{"compound": "AlN(10-10):F,H (one F per top Al, one H per top N) with 4.3 N nm⁻² each swapped for 3 F", "system": "0.93 nm² slab cell", "method": "r2SCAN+rVV10", "remark": "a rebuilt layer, which a real surface needn't reach", "mean Bader charge before the modification (lifted surface Al bonded to 3 F of the added atoms) [e]": 2.53, "mean Bader charge after the modification (lifted surface Al bonded to 3 F of the added atoms) [e]": 2.64}
{"compound": "amorphous ZrO2/amorphous SiO2 heterostructure", "system": "O atom (bonded to 3 Zr at 2.00 to 2.39 Å; 1.6 Å from the defect's centre; 2.0 Å into the amorphous ZrO2 from the interface) at an O vacancy (charge +1; spin moment 1 μB; 2.8 Å into the amorphous ZrO2 from the interface) in a stack", "method": "r2SCAN ΔSCF on HSE06 geometries", "remark": "atoms' shifts narrowly missed their lab check; one small model of the interface; the mean of any spin-split line; includes a wider rearrangement of the stack; atoms move off their sites", "core-level O 1s binding-energy shift (relative to the mean line inside the amorphous ZrO2 without the defect) [eV]": -0.17}
{"compound": "isolated Pd adatom on Ag(100)", "method": "r2SCAN+rVV10", "remark": "this method missed its lab check on barriers", "hopping diffusion barrier in the easiest direction [eV]": 0.843, "barrier for exchange with a surface atom [eV]": 0.609}
{"compound": "m-HfO2", "system": "pair made of substitutional S on the O site and the Cu interstitial (S(O)–Cu(i)), net charge +1, at the O lattice position having 3 Hf atoms 2.04 to 2.14 Å away", "method": "r²SCAN", "remark": "such values missed their lab check", "initial-state O 1s binding-energy shift from the perfect crystal (one atom 2.4 Å from the defect's centre) [eV]": 0.86, "initial-state O 1s binding-energy shift from the perfect crystal (one atom 2.6 Å from the defect's centre) [eV]": 0.64, "initial-state O 1s binding-energy shift from the perfect crystal (one atom 2.7 Å from the defect's centre, the lower in value of 2 sorts there) [eV]": 0.25, "initial-state O 1s binding-energy shift from the perfect crystal (one atom 2.7 Å from the defect's centre, the higher in value of 2 sorts there) [eV]": 0.73, "initial-state O 1s binding-energy shift from the perfect crystal (one atom 2.8 Å from the defect's centre, the lower in value of 2 sorts there) [eV]": 0.19, "initial-state O 1s binding-energy shift from the perfect crystal (one atom 2.8 Å from the defect's centre, the higher in value of 2 sorts there) [eV]": 0.25}
{"compound": "wurtzite Al0.67Sc0.33N in which Si replaces 2.08% of the cations and C replaces 2.08% of the anions", "system": "stress-free, one Al31Sc16SiCN47 SQS, homogeneous ferroelectric reversal along the path through the layered-hexagonal nonpolar reference", "method": "r²SCAN", "remark": "not checked against measurements", "switching barrier [meV per formula unit]": 103.5, "energy of the reversed state relative to the start, with the dopants left in place [meV per formula unit]": 1.4, "spontaneous polarization (half the charge switched along c) [μC/cm²]": 110.5}
{"compound": "amorphous HfO2 on amorphous In3GaZn2O8", "system": "N on O's site with added H (charge +5; spin moment 1 μB; 1.8 Å into the amorphous In3GaZn2O8 from the interface; nearest its centre are O at 1.7 Å, H at 1.8 Å and N at 1.8 Å) in a stack", "method": "PBEsol on HSE06 geometries", "remark": "atoms' shifts narrowly missed their lab check; one small model of the interface; includes a wider rearrangement of the stack; atoms move off their sites", "initial-state Hf 4f binding-energy shift caused by the defect (one atom 2.6 Å from the defect's centre) [eV]": 0.67, "initial-state O 1s binding-energy shift caused by the defect (one atom 3.1 Å from the defect's centre) [eV]": 2.57, "initial-state O 1s binding-energy shift caused by the defect (one atom 3.2 Å from the defect's centre, the lower in value of 2 sorts there) [eV]": 0.99, "initial-state O 1s binding-energy shift caused by the defect (one atom 3.2 Å from the defect's centre, the higher in value of 2 sorts there) [eV]": 1.11, "initial-state Ga 2p binding-energy shift caused by the defect (one atom 3.5 Å from the defect's centre) [eV]": 0.96, "initial-state In 3d binding-energy shift caused by the defect (one atom 3.6 Å from the defect's centre) [eV]": 0.98}
{"compound": "OH-terminated amorphous InGaZnO4 (6.9 OH nm⁻²)", "system": "band of the skeletal bend at C bonded to three C and N (mixed with the rock of CH3 bonded to C; the 2nd highest in wavenumber of 3 such; one mode per cell) at the reacting site before the step O-H* + O-SiH2(NHtBu)* → (O)2SiH2* + tBuNH2 (earlier: SiH2(NHtBu)2 binds at O-H and loses NHtBu as tBuNH2), 1.2 nm² per periodic cell", "method": "r2SCAN+rVV10", "remark": "such values missed their lab check in r2SCAN+rVV10; one small patch, and a learned potential made the glass", "harmonic wavenumber [cm-1]": 402, "harmonic wavenumber with D in place of H [cm-1]": 341}
{"compound": "zinc-blende Si0.5Ge0.5", "system": "substitutional Se on the Si site (Se(Si)), an ordered alloy, charge +1, spin 1/2, about Td symmetry, nucleus: Si with 4 Ge at 2.38 to 2.40 Å, 2.38 Å from the atom with the most spin, mean of 12 alike", "method": "HSE06", "remark": "the isotropic part lacks core polarization", "principal ²⁹Si hyperfine value (smallest in size) [MHz]": 4.68, "principal ²⁹Si hyperfine value (middle in size) [MHz]": 4.85, "principal ²⁹Si hyperfine value (largest in size) [MHz]": 5.28}
{"compound": "vapor-phase conversion of MoOF4 and SiCl4 into MoOClF3 and SiCl3F by exchange of ligands", "method": "PW6B95-D3(BJ)//ωB97X-D3(BJ)", "remark": "not checked against measurements", "reaction enthalpy at 298 K [kJ/mol]": -35.9}
{"compound": "amorphous In-Ga-Zn-O (In:Ga:Zn = 1:2:1)", "system": "In atom (bonded to 5 O; 3.66 Å from the defect) at an O vacancy holding two H (charge +2; as one H on metal and a hydroxyl; the missing O was bonded to 2 Ga and 1 Zn; nearest metals Ga at 1.7 Å, Zn at 2.1 Å, Ga at 2.9 Å, Ga at 3.1 Å and Zn at 3.3 Å)", "method": "HSE06 on r2SCAN geometries", "remark": "such values missed their lab check, which had only other elements; a learned potential made the glass; includes a lasting rearrangement of the glass", "quadrupole coupling C_Q of ¹¹⁵In [MHz]": 104}
{"compound": "amorphous In-Ga-Zn oxide (In:Ga:Zn = 1:1:2)", "system": "O atom (neighbours Ga at 1.84 Å (which has 3 O), In at 2.09 Å (5 O), Zn at 2.16 Å (4 O), In at 2.39 Å (7 O); 2.54 Å from the defect) at an O vacancy holding one H (charge -1; as H on metal; the missing O was bonded to 1 In, 1 Ga and 1 Zn; nearest metals Ga at 1.7 Å, In at 2.2 Å, Zn at 2.4 Å, Zn at 3.1 Å and Zn at 3.2 Å)", "method": "LAK on r2SCAN geometries", "remark": "such values missed their lab check; a learned potential made the glass; it may ionize in a larger cell; metals trap two of the electrons, and in HSE06 such forms are almost never as stable as charge +1; the sign means little, as η is near 1", "quadrupole coupling C_Q of ¹⁷O [MHz]": -3.22, "field-gradient asymmetry η": 0.90}
{"compound": "rutile TiO2", "space_group": "P4_2/mnm", "system": "pair made of substitutional Ga on the Ti site and substitutional Ga on the Ti site (Ga(Ti)–Ga(Ti)), charge -1, spin 1/2, about C2 symmetry, nucleus: Ti with 6 O at 1.82 to 2.16 Å, 2.16 Å from the atom with the most spin", "method": "r2SCAN on HSE06 geometries", "remark": "this charge is never the stable one; in a test radical the isotropic part was over 25% off the all-electron value", "isotropic ⁴⁷Ti hyperfine coupling a [MHz]": 3.44, "axial ⁴⁷Ti hyperfine coupling b (A∥ = a + 2b) [MHz]": -0.20}
{"compound": "anatase-phase TiO2 doped with 3 Ti-site and 1 interstitial B per 12-formula-unit cell", "system": "stress-free P1 structure, lowest-energy arrangement identified", "method": "r2SCAN+rVV10", "remark": "not checked against measurements", "share of O in the valence band edge": 0.95, "share of Ti in the conduction band edge": 0.91, "share of O in the conduction band edge": 0.08}
{"compound": "MgO", "system": "pair made of substitutional F on the O site and the H interstitial (F(O)–H(i)), charge +1, spin 1/2, about C3v symmetry, nucleus: Mg with 1 H at 1.90 Å and 5 O at 1.99 to 2.16 Å, 1.9 Å from the atom with the most spin, mean of 3 alike", "method": "DD-PBE0 on HSE06 geometries", "remark": "this charge is never the stable one; the isotropic part lacks core polarization", "isotropic ²⁵Mg hyperfine coupling a [MHz]": 0.37, "axial ²⁵Mg hyperfine coupling b (A∥ = a + 2b) [MHz]": -0.92}
{"compound": "α-Al2O3", "space_group": "R-3c", "system": "Hg on Al's site, charge +1, spin 1, about C3 symmetry, nucleus: Al with 6 O at 1.82 to 1.97 Å, 2.9 Å from the atom with the most spin, mean of 3 alike", "method": "r2SCAN on HSE06 geometries", "remark": "the isotropic part lacks core polarization", "isotropic ²⁷Al hyperfine coupling a [MHz]": -5.35, "axial ²⁷Al hyperfine coupling b (A∥ = a + 2b) [MHz]": 0.28}
{"compound": "solid C19H46N3SbSi3 (SMILES CC(C)(C)[N]1[Sb]2[N](C(C)(C)C)[Si](C)(C)C([Si]1(C)C)[Si](C)(C)[N]2C(C)(C)C)", "system": "crystal of discrete molecules packed in P21/c, 4 f.u. in the primitive cell", "method": "rev-vdW-DF2", "remark": "this method missed its lab check on differences between like compounds; this functional's sublimation energies depend on the pseudopotentials", "static sublimation energy (no vibrations) [kJ/mol]": 141.0, "sublimation enthalpy at 298 K (estimated as the static energy minus 2RT) [kJ/mol]": 136.0, "energy to separate the crystal into unrelaxed molecules [kJ/mol]": 145.3, "energy change of a free molecule on relaxing from its shape in the crystal [kJ/mol]": -4.3}